When Ge₁₀As₁₀Sb₃₅Se₄₅ glass (at.%) is calculated with r2SCAN with HSE06's shift (remark: a learned potential made the glass), the RI at 1550 nm is 3.736.